Computed values

| Compound | Case | Method | Remark | ¹⁷O quadrupolar coupling constant C_Q [MHz] |
|---|---|---|---|---|
| Ga<sub>2</sub>O<sub>3</sub> in the amorphous phase | O atom (bonded to 3 Ga; 3.90 Å from the defect) at interstitial H (charge -1; as a hydroxyl; nearest metals Ga at 2.3 Å, Ga at 2.5 Å, Ga at 2.7 Å, Ga at 2.8 Å and Ga at 3.0 Å) | LAK on r²SCAN geometries | such values missed their lab check; a learned potential made the glass; metals trap two of the electrons; includes a lasting rearrangement of the glass | 5.23 |